Computed values

When an O atom (bonded to 1 In, 1 Ga and 2 Zn; 2.91 Å from the defect) at an O vacancy holding one H (charge +1; as H on metal; the missing O was bonded to 1 Ga and 2 Zn; nearest metals Zn at 1.8 Å, Zn at 2.6 Å, Ga at 3.5 Å, Zn at 3.6 Å and Zn at 3.6 Å) in InGaZnO₄ in the amorphous state is calculated with LAK on r2SCAN geometries (remark: such values missed their lab check; a learned potential made the glass; includes a lasting rearrangement of the glass), the NQCC C_Q for ¹⁷O is -2.90 MHz.